formula & symmetry & method & E_f [eV atom⁻¹] \\
\hline
monoclinic Li4InSbO6 & C2 & r2SCAN & -2.0 \\
tetragonal KLi2NbO4 & I-42m & r2SCANh & -2.5 \\
tetragonal Rb2NaPdF6 & I4/mmm & r2SCAN & -2.5 \\
Fe2TeO6 & P21 & r2SCAN+rVV10 & -1.5 \\
tetragonal Ir2Cu3Au3Be4 & P4/mmm & r2SCAN & -0.3 \\
trigonal TiMnSb2 & P-3m1 & r2SCAN+rVV10 & -0.4 \\
hexagonal TiW2C3 & P6_3/mmc & r2SCAN & -0.3 \\
orthorhombic VO2F & Cmcm & r2SCAN & -2.6 \\
MgAl2Se4 & Fd-3m & r2SCAN+rVV10 & -1.1 \\
BaSrSn & P4/nmm & r2SCAN & -0.7 \\
tetragonal CaRe2Si2 & I4/mmm & r2SCAN & -0.3 \\
cubic Ta3In & Pm-3n & PBE & 0.1 \\
monoclinic TlAl3Te5 & P2_1 & r2SCAN & -0.5 \\
tetragonal ThUO4 & I4/mcm & r2SCAN & -3.9 \\
rhombohedral HgReCl6 & R3 & r2SCAN+rVV10 & -0.9 \\
UCo4B4 & P42/nmc & r2SCAN & -0.3 \\